crystal; symmetry; case; functional; remark; energy of formation [eV]
Sr2GeTe4; Ama2, #40; neutral tellurium monovacancy (V(Te)) (site 2 of 3), 28-atom cell, μi = μi(pure element); DFT (LDA); doubtful: it includes the strain energy of another functional's geometry; 1.61